Relaxed structures from a DFT study of interstitial F at the P core of the 90° Shockley partial in InP (F-43m)

They can include metastable forms and reference structures, such as a clean host or a free molecule. Learned potentials proposed many of the starting structures, and made any amorphous part.

The defect in the dipole's cell (FIn288P288, charge -3), relaxed in r2SCAN:
577
Lattice="20.4103 -20.5032 0.021 22.9027 20.5032 -0.0398 0 0 16.707" pbc="T T T"
P 21.237 -17.521 0.04
In 23.626 -16.659 0.029
P 16.285 -14.092 0.028
P 23.521 -14.098 0.013
In 18.701 -13.245 0.021
P 11.414 -10.656 0.027
P 18.678 -10.678 0.011
In 13.842 -9.803 0.007
In 8.95 -6.369 0.022
In 30.714 -6.423 0
P 37.701 -3.937 -0.001
P 8.853 -3.814 0.024
In 3.972 -2.987 0.031
P 39.805 -0.447 -0.007
In 8.193 0.401 0.043
P 36.887 2.939 0.033
In 31.863 3.794 0.033
In 39.297 3.842 0.013
P 17.446 6.447 -0.012
P 24.602 6.421 -0.017
P 31.88 6.378 0.005
In 19.837 7.289 -0.015
In 27.028 7.261 -0.014
In 34.308 7.259 -0.003
P 19.84 9.838 -0.005
P 27.054 9.824 -0.009
In 15.044 10.644 0.012
In 22.239 10.692 -0.009
In 29.474 10.682 0.001
P 22.185 13.245 0.002
P 29.439 13.246 -0.01
In 17.398 14.031 -0.012
In 24.589 14.098 -0.006
P 24.467 16.651 -0.003
In 19.644 17.497 -0.003
P 3.586 -0.445 0.108
In 1.171 0.429 0.084
P 15.005 13.186 0.06
In 33.197 -3.06 0.231
In 14.548 0.592 0.192
P 33.972 -0.612 0.83
In 12.062 0.591 1.464
P 36.034 -0.682 1.698
P 12.753 -3.721 1.932
P 30.159 -0.488 1.943
In 12.671 -6.3 2.036
P 27.235 -3.861 2.046
P 22.939 -0.429 2.039
In 25.387 0.44 1.959
P 11.432 3.034 2.012
P 25.714 2.989 2.04
In 28.183 3.81 2.045
In 6.763 3.892 2.04
In 13.794 3.94 2.04
In 9.071 7.277 2.025
P 17.634 -17.526 2.127
In 20.031 -16.662 2.125
P 19.914 -14.101 2.108
P 27.089 -14.065 2.068
In 15.029 -13.271 2.115
In 22.317 -13.248 2.099
P 15.037 -10.685 2.102
P 22.287 -10.688 2.089
P 29.451 -10.688 2.067
In 31.864 -9.902 2.072
In 10.215 -9.763 2.123
In 17.461 -9.829 2.1
In 24.686 -9.823 2.083
P 31.844 -7.372 2.07
P 17.515 -7.259 2.099
P 24.723 -7.268 2.075
P 10.23 -7.174 2.11
In 19.94 -6.408 2.086
In 27.127 -6.416 2.068
P 5.231 -3.824 2.13
P 20.091 -3.846 2.086
In 36.519 -3.172 2.113
In 22.516 -2.969 2.058
In 29.635 -2.998 2.052
In 15.278 -2.93 2.058
P 15.909 -0.444 2.114
In 18.279 0.428 2.1
P 4.404 2.972 2.091
P 18.511 2.985 2.073
In 35.517 3.731 2.1
In 20.905 3.858 2.073
P 35.508 6.339 2.072
P 21.006 6.416 2.078
P 28.248 6.385 2.065
P 13.847 6.471 2.07
In 30.683 7.239 2.109
In 16.251 7.268 2.079
In 23.412 7.278 2.077
P 16.247 9.808 2.095
P 23.437 9.836 2.084
P 30.705 9.825 2.089
In 18.636 10.673 2.089
In 25.851 10.691 2.084
P 18.579 13.219 2.099
P 25.813 13.252 2.087
In 20.963 14.096 2.09
In 28.229 14.12 2.088
P 20.83 16.645 2.097
In 23.216 17.509 2.078
P 22.846 20.054 2.087
In 34.222 -6.527 2.199
In 7.651 -2.922 2.155
In 4.812 0.427 2.17
In 40.819 0.409 2.164
P 33.003 2.968 2.16
P 7.264 -0.381 2.269
P 34.147 -4 2.362
In 32.57 0.479 2.693
P 12.326 -0.423 3.856
In 28.86 0.396 3.939
F 34.407 0.8 3.945
In 36.659 0.443 4.021
P 30.605 -4.099 4.119
P 23.671 -3.853 4.143
In 26.079 -2.988 4.12
In 11.646 -2.888 4.093
P 26.449 -0.445 4.087
P 39.437 -0.426 4.113
P 29.366 2.93 4.149
P 14.93 2.971 4.115
P 7.885 3.098 4.149
In 24.519 3.847 4.138
In 10.274 3.932 4.113
P 10.263 6.471 4.114
P 21.232 -17.531 4.209
In 23.625 -16.672 4.201
P 16.271 -14.119 4.196
P 23.505 -14.116 4.187
In 18.685 -13.262 4.192
In 25.899 -13.262 4.173
P 11.42 -10.676 4.202
P 18.672 -10.696 4.183
P 25.849 -10.712 4.17
In 28.247 -9.885 4.159
In 13.834 -9.773 4.182
In 21.084 -9.84 4.176
P 21.133 -7.28 4.168
P 28.235 -7.35 4.158
P 13.86 -7.185 4.157
In 30.651 -6.609 4.163
In 16.309 -6.369 4.185
In 23.538 -6.408 4.158
In 9.032 -6.244 4.205
P 37.685 -3.896 4.24
P 16.43 -3.804 4.188
P 9.072 -3.637 4.211
In 3.933 -2.996 4.204
In 18.897 -2.967 4.17
In 40.023 -2.922 4.185
P 3.542 -0.452 4.197
P 19.362 -0.435 4.226
In 1.123 0.415 4.197
In 14.722 0.399 4.191
In 21.796 0.434 4.162
P 22.093 2.986 4.152
P 36.841 2.995 4.155
In 17.317 3.836 4.154
In 39.277 3.808 4.157
P 17.411 6.394 4.17
P 24.623 6.412 4.155
P 31.875 6.373 4.222
In 34.314 7.234 4.174
In 12.659 7.283 4.158
In 19.805 7.261 4.167
In 27.05 7.265 4.158
P 12.644 9.816 4.158
P 19.822 9.815 4.179
P 27.084 9.838 4.164
In 15.052 10.617 4.192
In 22.22 10.683 4.172
In 29.506 10.724 4.176
P 15.021 13.144 4.238
P 22.166 13.237 4.178
P 29.512 13.307 4.168
In 17.382 14.066 4.196
In 24.569 14.092 4.171
P 24.435 16.645 4.17
In 31.861 3.789 4.283
In 32.891 -3.135 4.446
In 8.377 0.582 4.396
P 32.105 -0.684 5.015
In 10.859 0.586 5.66
P 30.076 -0.707 5.898
In 27.086 -6.477 6.247
P 20.101 -3.854 6.246
P 27.124 -3.931 6.227
In 29.523 -3.195 6.198
In 22.527 -2.982 6.241
P 22.958 -0.445 6.242
In 25.377 0.443 6.216
In 40.736 0.395 6.172
P 11.443 3.035 6.178
P 18.489 2.977 6.246
P 25.701 2.991 6.234
In 20.898 3.84 6.237
In 28.156 3.824 6.222
In 13.831 3.86 6.219
P 13.842 6.413 6.231
P 21.003 6.401 6.249
In 9.068 7.264 6.215
In 23.411 7.262 6.242
In 28.216 14.098 6.249
P 22.817 20.07 6.228
P 17.593 -17.534 6.291
In 20 -16.684 6.289
P 19.895 -14.119 6.283
P 27.083 -14.077 6.275
In 22.299 -13.268 6.275
In 15.062 -13.244 6.285
P 15.05 -10.667 6.265
P 22.265 -10.707 6.268
P 29.446 -10.698 6.25
In 31.852 -9.89 6.271
In 10.221 -9.778 6.294
In 17.473 -9.826 6.27
In 24.663 -9.848 6.254
P 31.831 -7.363 6.275
P 17.526 -7.263 6.258
P 24.682 -7.297 6.251
P 10.233 -7.186 6.289
In 34.223 -6.53 6.336
In 19.949 -6.411 6.257
In 12.671 -6.306 6.271
P 5.206 -3.852 6.277
P 12.744 -3.72 6.274
In 36.456 -3.011 6.312
In 7.614 -2.928 6.275
In 15.249 -2.915 6.3
P 36.097 -0.489 6.291
P 7.003 -0.439 6.322
In 4.633 0.416 6.312
In 18.125 0.431 6.3
P 4.388 2.974 6.273
In 35.616 3.814 6.281
In 6.759 3.877 6.264
P 28.243 6.395 6.251
P 35.549 6.394 6.266
In 16.234 7.257 6.261
In 30.676 7.255 6.303
P 16.238 9.802 6.287
P 23.435 9.822 6.253
P 30.703 9.835 6.272
In 18.626 10.677 6.267
In 25.848 10.674 6.252
P 18.57 13.224 6.287
P 25.803 13.234 6.251
In 20.951 14.113 6.259
P 20.811 16.663 6.251
In 23.198 17.525 6.252
P 34.151 -4.015 6.431
P 15.663 -0.378 6.415
P 33.188 2.951 6.358
In 33.68 0.426 6.632
P 10.584 -0.441 8.032
P 26.638 -0.449 8.236
In 29.161 0.383 8.154
In 25.887 -13.223 8.347
P 25.855 -10.679 8.345
In 28.259 -9.855 8.337
P 28.259 -7.315 8.339
P 13.893 -7.238 8.334
In 23.537 -6.408 8.346
P 30.661 -3.972 8.32
P 16.484 -3.847 8.343
P 23.679 -3.848 8.337
In 18.929 -2.99 8.343
In 26.091 -2.97 8.326
In 11.272 -2.91 8.265
P 19.369 -0.456 8.334
P 39.702 -0.437 8.343
In 21.778 0.434 8.314
P 29.409 2.941 8.285
P 7.941 2.976 8.329
P 22.079 2.984 8.328
P 15.009 3.105 8.331
In 39.263 3.819 8.349
In 10.3 3.891 8.276
In 17.384 3.905 8.339
In 24.504 3.852 8.322
P 10.26 6.436 8.297
P 17.445 6.447 8.348
P 24.606 6.411 8.335
In 27.034 7.249 8.341
In 12.661 7.252 8.318
In 19.836 7.291 8.338
P 12.651 9.789 8.327
P 27.057 9.815 8.345
In 22.236 10.698 8.339
P 29.441 13.241 8.346
P 22.178 13.251 8.34
In 24.581 14.103 8.338
P 24.455 16.657 8.329
In 19.596 17.52 8.347
P 21.217 -17.531 8.378
In 23.609 -16.673 8.375
P 16.275 -14.109 8.379
P 23.505 -14.113 8.363
In 18.688 -13.256 8.373
P 11.418 -10.683 8.387
P 18.669 -10.688 8.364
In 13.84 -9.814 8.362
In 21.082 -9.835 8.358
P 21.127 -7.273 8.353
In 30.66 -6.499 8.357
In 8.951 -6.373 8.378
In 16.331 -6.403 8.351
P 37.639 -3.868 8.41
P 8.855 -3.817 8.377
In 3.96 -2.984 8.372
P 3.547 -0.445 8.432
In 37.234 0.34 8.431
In 1.114 0.415 8.364
In 8.194 0.401 8.393
P 36.861 2.925 8.358
In 31.901 3.746 8.429
P 31.888 6.343 8.383
In 34.317 7.223 8.369
P 19.839 9.839 8.35
In 15.04 10.652 8.374
In 29.476 10.676 8.363
P 14.989 13.19 8.425
In 17.358 14.097 8.368
In 33.009 -3.044 8.495
In 14.548 0.594 8.547
P 33.653 -0.686 8.877
In 12.062 0.593 9.819
P 12.754 -3.725 10.285
In 25.403 0.429 10.323
P 27.089 -14.066 10.42
P 22.281 -10.694 10.443
P 29.456 -10.684 10.421
In 31.869 -9.886 10.431
In 24.68 -9.832 10.439
P 31.857 -7.358 10.428
P 24.708 -7.279 10.433
In 19.939 -6.411 10.443
In 27.11 -6.433 10.425
In 12.671 -6.306 10.388
P 27.199 -3.882 10.417
P 20.093 -3.849 10.444
In 22.52 -2.973 10.423
In 29.6 -3.046 10.412
In 15.28 -2.933 10.409
P 29.974 -0.514 10.364
P 22.948 -0.434 10.399
In 18.283 0.424 10.449
In 40.877 0.426 10.423
P 4.398 2.972 10.437
P 11.432 3.037 10.368
P 18.512 2.981 10.425
P 25.719 2.98 10.398
In 28.189 3.794 10.396
In 6.759 3.891 10.391
In 13.793 3.943 10.395
In 20.906 3.853 10.421
P 35.514 6.279 10.444
P 21.008 6.41 10.426
P 28.251 6.373 10.421
P 13.847 6.475 10.427
In 9.072 7.281 10.379
In 16.249 7.276 10.436
In 23.412 7.277 10.424
P 23.437 9.836 10.429
P 30.707 9.809 10.449
In 18.632 10.685 10.438
In 25.849 10.693 10.43
P 18.576 13.23 10.442
P 25.811 13.255 10.429
In 20.963 14.097 10.431
In 28.225 14.125 10.435
P 20.833 16.644 10.422
In 23.217 17.507 10.417
P 22.883 20.055 10.418
P 17.618 -17.519 10.473
In 20.02 -16.666 10.468
P 19.913 -14.104 10.458
In 15.022 -13.29 10.469
In 22.315 -13.253 10.451
P 15.034 -10.699 10.457
In 10.216 -9.775 10.476
In 17.458 -9.835 10.454
P 17.513 -7.264 10.454
P 10.231 -7.183 10.463
In 34.222 -6.436 10.545
P 5.225 -3.819 10.471
In 7.646 -2.919 10.502
In 36.481 -2.878 10.493
P 15.911 -0.446 10.465
P 36.036 -0.396 10.518
In 4.794 0.425 10.495
In 35.579 3.642 10.479
In 30.691 7.217 10.475
P 16.244 9.817 10.455
P 34.148 -3.911 10.628
P 7.25 -0.379 10.612
P 33.055 2.832 10.556
In 32.392 0.307 10.782
P 12.324 -0.424 12.207
In 11.643 -2.888 12.443
In 28.823 0.415 12.396
In 37.426 0.408 12.411
P 23.513 -14.111 12.539
In 25.906 -13.255 12.526
In 18.707 -13.244 12.545
P 18.682 -10.682 12.538
P 25.859 -10.703 12.523
In 28.257 -9.87 12.512
In 13.831 -9.78 12.533
In 21.093 -9.832 12.532
P 21.137 -7.273 12.527
P 28.252 -7.333 12.513
P 13.858 -7.19 12.51
In 30.667 -6.58 12.515
In 16.307 -6.372 12.538
In 23.543 -6.405 12.519
P 30.65 -4.066 12.48
P 23.677 -3.85 12.513
P 37.701 -3.866 12.535
P 16.428 -3.806 12.541
In 18.895 -2.968 12.525
In 26.087 -2.99 12.504
P 3.563 -0.449 12.543
P 26.427 -0.445 12.481
In 1.155 0.428 12.529
In 14.721 0.398 12.541
In 21.793 0.434 12.513
P 29.365 2.937 12.518
P 14.93 2.97 12.467
P 22.09 2.986 12.503
P 7.883 3.102 12.502
In 17.317 3.834 12.505
In 24.514 3.849 12.486
In 39.305 3.847 12.527
In 10.273 3.938 12.467
P 17.412 6.392 12.521
P 24.619 6.415 12.504
P 10.265 6.479 12.469
In 34.317 7.215 12.521
In 12.662 7.296 12.514
In 19.807 7.256 12.513
In 27.043 7.27 12.501
P 12.65 9.831 12.516
P 19.827 9.809 12.518
P 27.08 9.844 12.512
In 15.051 10.655 12.543
In 22.223 10.681 12.518
In 29.502 10.73 12.521
P 22.172 13.234 12.519
P 29.507 13.313 12.516
In 17.39 14.098 12.532
In 24.573 14.091 12.517
P 24.441 16.644 12.512
In 19.659 17.52 12.526
P 21.231 -17.522 12.558
In 23.627 -16.668 12.55
P 16.296 -14.091 12.553
P 11.42 -10.69 12.555
In 9.028 -6.241 12.552
P 9.067 -3.634 12.56
In 3.938 -2.994 12.551
P 19.36 -0.437 12.578
P 39.85 -0.437 12.573
P 36.91 2.961 12.57
In 31.889 3.715 12.636
P 31.888 6.32 12.579
P 15.022 13.189 12.579
In 32.954 -3.101 12.738
In 8.367 0.584 12.742
P 32.288 -0.617 13.372
In 10.852 0.585 14.007
P 30.225 -0.628 14.267
P 36.247 -0.46 14.502
P 11.441 3.034 14.529
P 19.918 -14.096 14.639
P 27.09 -14.068 14.629
In 15.073 -13.231 14.638
In 22.321 -13.249 14.63
P 15.053 -10.657 14.62
P 22.286 -10.689 14.622
P 29.459 -10.679 14.604
In 31.863 -9.861 14.627
In 10.217 -9.77 14.635
In 17.478 -9.819 14.624
In 24.685 -9.826 14.609
P 17.527 -7.257 14.612
P 24.715 -7.273 14.608
P 31.857 -7.326 14.629
P 10.229 -7.18 14.637
In 19.95 -6.407 14.613
In 27.121 -6.44 14.603
In 12.669 -6.304 14.621
P 20.097 -3.851 14.603
P 27.21 -3.89 14.595
P 5.204 -3.848 14.631
P 12.74 -3.719 14.625
In 29.617 -3.114 14.556
In 22.521 -2.978 14.601
In 36.535 -3.006 14.625
In 7.613 -2.925 14.627
P 22.937 -0.439 14.606
In 25.346 0.457 14.589
In 40.984 0.452 14.639
P 4.388 2.98 14.627
P 18.488 2.977 14.597
P 25.688 3.003 14.588
In 20.896 3.842 14.588
In 28.137 3.849 14.569
In 35.676 3.838 14.648
In 6.76 3.884 14.617
In 13.83 3.858 14.57
P 13.843 6.413 14.582
P 21.002 6.403 14.599
P 28.235 6.414 14.6
P 35.559 6.409 14.624
In 9.074 7.28 14.57
In 16.234 7.26 14.608
In 23.409 7.266 14.592
In 30.672 7.263 14.627
P 16.24 9.807 14.628
P 23.433 9.826 14.605
P 30.699 9.841 14.614
In 18.635 10.662 14.606
In 25.847 10.678 14.602
P 18.593 13.206 14.604
P 25.802 13.238 14.604
In 20.976 14.089 14.617
In 28.215 14.102 14.6
P 20.856 16.638 14.616
In 23.239 17.512 14.614
P 22.982 20.069 14.626
P 17.632 -17.509 14.667
In 20.035 -16.657 14.655
In 34.248 -6.484 14.69
In 15.245 -2.915 14.651
P 7.003 -0.436 14.677
In 4.633 0.42 14.672
In 18.12 0.432 14.65
P 33.247 2.926 14.743
P 34.203 -3.947 14.774
P 15.66 -0.379 14.766
In 33.916 0.43 15.078
P 10.583 -0.439 16.383
In 29.168 0.409 16.524
In 11.271 -2.908 16.618
P 26.645 -0.431 16.587
In 37.412 0.402 16.555
P 29.388 2.968 16.626
In 10.299 3.891 16.628
P 10.261 6.437 16.65
In 25.902 -13.201 16.702
P 25.88 -10.653 16.699
In 21.091 -9.826 16.71
In 28.285 -9.816 16.69
P 21.138 -7.264 16.705
P 28.31 -7.266 16.692
P 13.892 -7.23 16.686
In 16.331 -6.398 16.705
In 23.549 -6.399 16.697
P 30.791 -3.867 16.686
P 16.478 -3.844 16.696
P 23.696 -3.839 16.686
In 18.922 -2.987 16.696
In 26.109 -2.956 16.671
P 19.356 -0.453 16.69
In 21.758 0.444 16.671
P 7.94 2.978 16.683
P 22.072 2.992 16.684
P 15.009 3.103 16.682
In 17.383 3.904 16.69
In 24.496 3.864 16.676
In 12.663 7.251 16.668
P 12.653 9.789 16.676
